1. Y2RhGa6 (P-3m1): r2SCAN unscreened free-carrier plasma energy ħω_p 4.17 eV, unscreened plasma energy (minimum over polarisation directions) 4.03 eV, lowest plasmon frequency 14.58 eV, negative of the ratio of the real to the imaginary part of the permittivity at 633 nm 0.14, αs (opaque sample) 39 %, visible light transmittance of a 10 nm film 21 %
2. RbVO2(IO3)2 (P-1): r2SCAN shear modulus μ 14.9 GPa, Young's modulus of elasticity 37.2 GPa, ν 0.25, ρ 4.37 g/cm3, bulk modulus of elasticity 22.2 GPa, universal anisotropy index A^U 1.3
3. RbK2LiCl4 (Cmcm): r²SCAN+rVV10 shortest Li–Cl distance 2.32 Å, shortest K–Cl distance 3.00 Å, shortest Rb–Cl distance 3.36 Å
4. Ca2SeBr2 (P-3m1): r²SCAN+rVV10 shifted to the HSE06 gap absorption threshold for vertical transitions at α = 1 μm⁻¹ 4.90 eV, computed onset–gap separation (E_onset − E_gap) 0.66 eV, absorption threshold for vertical transitions at α = 10 μm⁻¹ 4.98 eV, 589 nm absorption coefficient due to k-conserving transitions 0.00 per μm, ideal solar conversion efficiency of a 0.5 micron thick PV cell without phonon-assisted absorption 0.0 %
5. LaRhAs (P63/mmc): r2SCAN imaginary part of the dielectric constant due to interband transitions at 0.5 eV 32, imaginary part of the dielectric constant due to interband transitions at 0.75 eV 24, imaginary part of the dielectric constant due to interband transitions at 1 eV 21, imaginary part of the dielectric constant due to interband transitions at 1.25 eV 19, imaginary part of the dielectric constant due to interband transitions at 1.5 eV 15, imaginary part of the dielectric constant due to interband transitions at 2 eV 12
6. FeCoP2 (P2_1/m): r2SCAN unscreened plasma frequency 3.17 eV, root-mean-square Fermi velocity 4.35 ×10⁵ m/s, electrical resistivity times electron MFP 21.8 ×10⁻¹⁶ Ω m², minimum unscreened plasma frequency 2.47 eV, maximum plasma frequency 3.99 eV, resistivity × MFP along the best axis 12.4 ×10⁻¹⁶ Ω m²
7. Pd12Ag3Al (P4/mmm): r2SCAN unscreened plasma frequency 5.25 eV, root-mean-square Fermi velocity 3.88 ×10⁵ m/s, electrical resistivity times electron MFP 8.64 ×10⁻¹⁶ Ω m², minimum unscreened plasma frequency 5.23 eV, maximum plasma frequency 5.28 eV, resistivity × MFP along the best axis 8.50 ×10⁻¹⁶ Ω m²
8. La2AgBi (P4/mmm): r²SCAN+rVV10 magnetic moment per atom 0.2 μB per atom
9. La5YBi6 (C2/m): r²SCAN+rVV10 main component Vzz of the EFG tensor at Y 0.10 ×10²¹ V/m², EFG asymmetry parameter η at the Y site 0.64
10. La2MgAu4Al3 (P-4m2): r2SCAN main component Vzz of the EFG tensor at La 6.55 ×10²¹ V/m², EFG asymmetry parameter η at the La site 0.14, abs(CQ) for La 32.6 MHz, highest ν_NQR(La) 6.98 MHz, main component Vzz of the EFG tensor at Mg 0.63 ×10²¹ V/m², EFG asymmetry parameter η at the Mg site 0.00
11. Cr4Mn5 (I4/mmm): r2SCAN average QTAIM atomic volume of Cr 14.1 Å3, average QTAIM atomic volume of Mn 14.4 Å3
12. SrLaAg4 (Immm): r2SCAN average QTAIM atomic volume of Sr 20.0 Å3, average QTAIM atomic volume of La 24.6 Å3, average QTAIM atomic volume of Ag 27.4 Å3
13. LaIr (Cmcm): r2SCAN shear modulus μ 23.3 GPa, Young's modulus of elasticity 64.4 GPa, ν 0.39, ρ 11.5 g/cm3, bulk modulus of elasticity 92.8 GPa, universal anisotropy index A^U 0.73
14. Ba2Mg15Al2 (R-3m): r2SCAN volume-specific absorption cross-section σ_abs/V of a small sphere in H₂O (400–700 nm) 10 μm²/μm³, volume-specific absorption cross-section σ_abs/V of a small sphere in H₂O (700–1350 nm) 2.5 μm²/μm³
15. Y2ScSe4 (Imma): r²SCAN+rVV10 unscreened plasma frequency 3.46 eV, root-mean-square Fermi velocity 6.61 ×10⁵ m/s, electrical resistivity times electron MFP 27.3 ×10⁻¹⁶ Ω m², minimum unscreened plasma frequency 3.14 eV, maximum plasma frequency 3.62 eV, resistivity × MFP along the best axis 25.4 ×10⁻¹⁶ Ω m²
16. NaGe (P2_1/c): r2SCAN computed Eg^dir 1.14 eV
17. ScP (P6_3/mmc): r2SCAN real part of the dielectric function at 633 nm 9.6, dielectric loss factor ε″ at 633 nm wavelength 14
18. K2NiMo2O8 (Cmce): r²SCAN+U average Bader charge of K 0.89 e, average Bader charge of Ni 1.43 e, average Bader charge of Mo 2.74 e, average Bader charge of O -1.09 e
19. Ca4RhCuZn2 (P-6m2): r²SCAN+rVV10 E_form -0.2 eV per atom
20. Ag4In3 (I4/mmm): r2SCAN unscreened free-carrier plasma energy ħω_p 7.03 eV, unscreened plasma energy (minimum over polarisation directions) 6.42 eV, lowest plasmon frequency 9.52 eV, negative of the ratio of the real to the imaginary part of the permittivity at 633 nm 1.0, αs (opaque sample) 20 %, visible light transmittance of a 10 nm film 19 %
21. C14H10ClNO2 (Cc): r²SCAN + SOC VB spin splitting 0.00 meV, conduction-electron spin splitting 0.00 meV
22. MoFe4Ni (F-43m): r²SCAN + SOC orbital moment per Mo atom (M ∥ a) -0.015 μB, orbital moment per Fe atom (M ∥ a) 0.039 μB, orbital moment per Ni atom (M ∥ a) 0.039 μB
23. Ba2PdPt3Bi4 (P-4m2): r²SCAN+rVV10 L* value 70, CIE a* 4, b* coordinate in CIELAB colour space 1, CIELAB chroma C* 4
24. NaEuPS4 (P21/m): r²SCAN shifted to the HSE06 gap computed onset–gap separation (E_onset − E_gap) 0.12 eV, absorption threshold for vertical transitions at α = 10 μm⁻¹ 5.30 eV, 589 nm absorption coefficient due to k-conserving transitions 0.00 per μm, ideal solar conversion efficiency of a 0.5 micron thick PV cell without phonon-assisted absorption 17.6 %
25. La4Pt2Au5 (P2/m): r2SCAN PDOS(EF) of lanthanum 5d orbitals per eV per atom of La 1.00, PDOS(EF) of lanthanum 4f orbitals per eV per atom of La 0.11, PDOS(EF) of platinum 5d orbitals per eV per atom of Pt 0.17, PDOS(EF) of gold 5d orbitals per eV per atom of Au 0.059
26. LaAuIn3 (I4mm): r2SCAN unscreened plasma frequency 3.75 eV, root-mean-square Fermi velocity 6.92 ×10⁵ m/s, electrical resistivity times electron MFP 27.9 ×10⁻¹⁶ Ω m², minimum unscreened plasma frequency 2.37 eV, maximum plasma frequency 4.27 eV, resistivity × MFP along the best axis 22.6 ×10⁻¹⁶ Ω m²
27. Zr2Ni9Ga (P4/mmm): r2SCAN reflectance at a wavelength of 450 nm 59 %, reflectance at a wavelength of 550 nm 60 %, reflectance at a wavelength of 633 nm 66 %, reflectance at a wavelength of 650 nm 66 %
28. BaSr7Cu2Co6O24 (Amm2): r²SCAN+U O 2p orbital occupancy per atom 5.0, occupied O 2p band center relative to the Fermi level -2.36 eV
29. Nd6TcO12 (R-3): r2SCAN E_form -3.2 eV per atom
30. Ti3Co2Pd (P4/mmm): r2SCAN average Bader charge of Ti 1.31 e, average Bader charge of Co -1.33 e, average Bader charge of Pd -1.26 e
31. In2GaPuI6 (R3): r²SCAN+rVV10 shifted to the HSE06 gap refractive index in the long-wavelength limit 2.23, electronic part of the relative permittivity (εel) 4.98, refractive index at a wavelength of 589 nm 2.46, birefringence in the long-wavelength limit 0.068, optical anisotropy Δn (589 nm) 0.125, absorption threshold for vertical transitions at α = 1 μm⁻¹ 2.11 eV
32. CaMg2Rh (Cmcm): r2SCAN shortest Mg–Rh distance 2.71 Å, shortest Ca–Rh distance 3.02 Å